Computed values

crystal; space group; case; method; remark; result
Fe2Co5Ge; Pbam, orthorhombic; -; DFT-PBEsol; -; lowest q = 0 optical phonon frequency ν_opt (minus sign if imaginary) 66.46 cm-1
BaAgInP2; C2/m, monoclinic; v_Ba^{×} defect, 30-atom cell, chemical potentials of the pure elements; DFT-r2SCAN; -; formation energy E_f 4.14 eV
TaTi3Pt2Al6; P3m1; -; PBEsol+DMFT; -; "largest persistent d-electron local moment in the paramagnet 0.500 Bohr magnetons; largest instantaneous d-shell moment m_inst 1.702 Bohr magnetons; mass enhancement m*/m 1.255"
(10-10) In2AlAs3 surface; P-3m1, trigonal; thickness t = 16.9 Å; DFT (LDA); doubtful: it includes the strain energy of another functional's geometry; surface energy γ 0.84 J/m2
Sr2Ba3CaN2Sb2; Fmmm, orthorhombic; -; PET-OMat-S (machine-learned potential); -; bulk elastic modulus 41 GPa
Hf6NbC4N3; Cm, monoclinic; N_C^{×} defect (site 1 of 4), 42-atom simulation cell; DFT-r2SCAN; -; mean density of states in a window of roughly ±0.4 eV centred on EF 0.206 states/eV per atom
BaZrWN4; P21/m, monoclinic; -; DFT-r2SCAN; -; atomic volume 17.1 A^3/atom
Zr3PdZn2; P4/mmm, tetragonal; Zr_Zn^{×} defect, 24-atom cell, chemical potentials of the pure elements; DFT-PBEsol; -; formation energy E_f 0.83 eV
(110) CdZnS2 surface; Pmn21, orthorhombic; thickness t = 6.8 Å; DFT-HSE06; -; ionization potential 6.61 eV
Fe8N; -; (101) film, thickness t ≈ 8 Å; BLYP; -; net magnetization 2.05 μB per atom
(010) Y3Au2Ge4 surface; C2/m, monoclinic; thickness t = 8.7 Å; DFT-r2SCAN; -; vacuum work function 3.72 eV
(010) CaLa2Ni4Ga2 surface; C2/m, monoclinic; thickness t = 8.3 Å; DFT-HSE06; -; mean density of states in a window of roughly ±0.2 eV centred on EF 0.562 states/eV per atom